First-principles data

SrTa2O6 (P-31m) by HSE06 → computed minimum direct energy gap 6.06 eV, computed band gap with SOC 6.01 eV; vs measured: SrTa2O6 (orthorhombic, Pnma): band gap = 4.4 eV; SrTa2O6 (phase not stated): band gap = 4.4 eV (powder)
RbKPdP2 (Cmc21) by r2SCAN+rVV10 → heat of formation -0.54 eV/atom
KSnSb (R-3m, no. 166), temperature: 300, bands: hse06, carriers: electrons, doping: 19 by strained cells' stresses (r2SCAN+rVV10) → longitudinal elastic constant supplied to AMSET 48 GPa
half-Heusler HfIrBi, (111) face by r2SCAN+rVV10 → surface energy 1.85 J m⁻²